Calculated properties

| Crystal | Symmetry | Theory | Conduction-band effective mass [m₀] |
|---|---|---|---|
| Ca₂Pd(PO₄)₂ | C2/m | r2SCAN | 2.40 |
| ZnF₂ | Cmce | r²SCAN+rVV10 | 0.50 |
| CsEu₂I₅ | P2₁/c | r²SCAN+rVV10 | 1.20 |
| Bi₂Se₂S | R3m | HSE06 with spin–orbit coupling | 0.18 |
| Ho₂CrS₄ | Pca2₁ | r2SCAN | 0.64 |
| GdTbCu₂O₂Te₂ | P4mm | r2SCAN | 2.40 |
| Rb2O2H2SeCl4 | Cmc21 | r2SCAN | 1.10 |
| Tl3ErTm2Te6 | C2/m | r²SCAN+rVV10 | 0.52 |